Simulation summary

Within DFT-HSE06, Zn substituting for Ca in titanite-type CaGe2O5 (space group C2/c) (1 in 4) is found to have a length of lattice vector a of 6.484 Å, a unit-cell parameter b of 8.734 Å, a c of 6.919 Å, a mean dopant–neighbour distance over the 7 closest atoms of 2.367 Å and a relative change in volume per atom of -2.181 %.

TiW (space group I4/mmm) was studied in DFT-r2SCAN, where its length of lattice vector a equals 4.500 Å and its c equals 12.80 Å.

Within DFT-PBEsol, Mn₇Fe (space group Fm-3m) is found to have a length of lattice vector a of 6.917 Å.

The point defect Ga(Al) (site 3 of 3) in Sr₂Au₃AgAl₄ (space group C222) (substituted fraction x = 1/12) was studied in DFT-r2SCAN, where its length of lattice vector a equals 6.297 Å, its unit-cell parameter b equals 6.309 Å, its c equals 10.73 Å, its mean dopant–neighbour distance over the 5 closest atoms equals 2.647 Å and its relative change in volume per atom equals 0.003 %.

Ga substituting for Nb in Cu3Nb2O8 (space group P-1) (1 in 4) was studied in DFT-HSE06 (remark: not the ground state), where its length of lattice vector a equals 5.230 Å, its unit-cell parameter b equals 5.345 Å, its c equals 6.119 Å, its mean dopant–neighbour distance over the 6 closest atoms equals 2.186 Å and its relative change in volume per atom equals -0.877 %.

MgCu₆Si₂ (space group P4/mmm) was studied in DFT-r2SCAN, where its length of lattice vector a equals 3.977 Å and its c equals 7.656 Å.

The point defect Sc(Yb) in inverse perovskite Yb₃PbO (x_Sc = 4.17%) was studied in DFT-r2SCAN (remark: doubtful), where its length of lattice vector a equals 4.772 Å, its mean dopant–neighbour distance over the 2 closest atoms equals 2.241 Å and its relative change in volume per atom equals -1.040 %.

Within DFT-r2SCAN, the point defect Bi(Sc) in ScHfZr₂N (space group P2/m) (substituted fraction x = 1/6) is found to have a length of lattice vector a of 4.417 Å, a unit-cell parameter b of 4.620 Å, a c of 4.622 Å, a mean dopant–neighbour distance over the 12 closest atoms of 3.243 Å and a relative change in volume per atom of 0.192 %.